LAK ΔSCF on r2SCAN geometries gives an O atom (neighbours Ga at 1.85 Å (which has 4 O), In at 2.19 Å (6 O), In at 2.43 Å (5 O), In at 2.50 Å (6 O); 2.85 Å from the defect) at interstitial H (charge -1; as H on metal; nearest metals In at 1.7 Å, In at 3.0 Å, Ga at 3.1 Å, Ga at 3.3 Å and Ga at 3.6 Å) in amorphous In-Ga-Zn oxide (In:Ga:Zn = 2:3:1) (remark: not checked against measurements; a learned potential made the glass; usually not the lowest form at this charge; without the cell's charged background, about 0.2 eV higher per unit of positive charge) an O 1s core-level shift (CLS) from the mean O binding energy in the pristine film of -0.29 eV. HSE06 ΔSCF on r2SCAN+rVV10 geometries predicts that an O atom (bonded to C, and to Ga of the surface; accepting an H bond from O) of intact adsorbed hexafluoroacetylacetone (enol) on bare β-Ga2O3 (010) surface (at a coverage of 0.73/nm²) (remark: not checked against measurements; the surface is metastable, as it has a lower form; at best metastable, as a reacted form is lower; a bond of the surface opens) has an O 1s chemical shift relative to O bonded to C in gas-phase Hhfac of -0.55 eV. PBEsol ΔSCF on HSE06+D3(BJ) geometries gives an O atom (bonded to 3 Hf at 2.07 to 2.19 Å; 4.1 Å from the defect's centre; 3.0 Å into the amorphous HfO2 from the interface) at an O vacancy (charge +2; 1.5 Å into the amorphous HfO2 from the interface) in a stack of amorphous HfO2 on single-layer WSe2 (remark: atoms' shifts narrowly missed their lab check; one small model of the interface; includes a wider rearrangement of the stack) an O 1s binding energy shift relative to the average inside the defect-free amorphous HfO2 of 0.15 eV, an O 1s ΔBE (initial-state part, ref. mean BE inside a-HfO2 without the defect) of 0.20 eV and an O 1s CLS, screening part (ref. mean line inside defect-free a-HfO2) of -0.05 eV. r2SCAN ΔSCF gives an O atom (neighbours Ga at 1.81 Å (which has 4 O), Ga at 1.84 Å (4 O), Zn at 2.11 Å (4 O); 3.52 Å from the defect) at an O vacancy (charge +2; the missing O was bonded to 2 Ga and 1 Zn; nearest metals Zn at 2.5 Å, Ga at 2.9 Å, Ga at 2.9 Å, Zn at 2.9 Å and Ga at 3.1 Å) in a-GaZnO (Ga:Zn = 1:1) (remark: not checked against measurements; a learned potential made the glass; includes a lasting rearrangement of the glass; without the cell's charged background, about 0.2 eV higher per unit of positive charge) an O 1s core-level shift (CLS) from the mean O binding energy in the pristine film of -0.42 eV. HSE06 ΔSCF on r2SCAN geometries gives an O atom (neighbours Ga at 1.81 Å (which has 4 O), Ga at 1.84 Å (4 O), In at 2.25 Å (6 O)) in a-InGaO (In:Ga = 1:5) (quenched, defect-free, sample ID 8) (remark: not checked against measurements; a learned potential made the glass) an O 1s core-level shift (CLS) from the mean O binding energy in the pristine film of 0.02 eV. PBEsol ΔSCF on HSE06 geometries gives an O atom (bonded to 1 Si at 1.62 Å and 1 Al at 1.70 Å with an angle of 139°; bonded to the added Al; at the Si0.75Ge0.25/SiO2 interface at the channel's upper face) at a Si dangling bond (backed by one Ge, one O and one Si) with Al in place of the Si (charge 0; 0.7 Å into the Si0.75Ge0.25 from the Si0.75Ge0.25/SiO2 interface at the channel's upper face) in a stack of HfO2/SiO2 on Si0.75Ge0.25(001) strained to Si (remark: atoms' shifts narrowly missed their lab check; one small model of the interface; the alloy is an ordered stand-in) an O 1s core-level shift relative to the mean binding energy inside the defect-free amorphous SiO2 on the channel's upper face of -1.61 eV, an initial-state contribution to the O 1s core-level shift, referenced to the mean line in the defect-free amorphous SiO2 on the channel's upper face of -0.54 eV and a final-state part of the O 1s CLS referenced to the defect-free amorphous SiO2 mean line on the channel's upper face of -1.07 eV. HSE06 ΔSCF on r2SCAN geometries gives an O atom (neighbours Zn at 1.96 Å (which has 4 O), Zn at 1.97 Å (4 O), Zn at 2.04 Å (4 O), Zn at 2.05 Å (4 O)) in a-GaZnO (Ga:Zn = 1:5) (quenched, defect-free, sample ID 6) (remark: not checked against measurements; a learned potential made the glass) an O 1s core-level shift (CLS) from the mean O binding energy in the pristine film of 0.45 eV. PBEsol ΔSCF on HSE06 geometries predicts that an O atom (bonded to 1 H at 0.97 Å and 2 In at 2.09 to 2.13 Å; bonded to the added H; 0.9 Å into the amorphous InGaZnO4 from the interface) at a Ga vacancy with added 2 H (charge +1; 2.1 Å into the amorphous InGaZnO4 from the interface) in a stack of amorphous InGaZnO4 capped with amorphous SiO2 (remark: atoms' shifts narrowly missed their lab check; one small model of the interface; includes a wider rearrangement of the stack; an unsure alignment; atoms move off their sites) has an O 1s CLS vs. the same atom with the defect absent of 1.49 eV, an initial-state O 1s binding energy shift relative to the same atom in the defect-free structure of 0.80 eV and a final-state (screening) contribution to the O 1s binding energy shift relative to the same atom in the defect-free structure of 0.69 eV.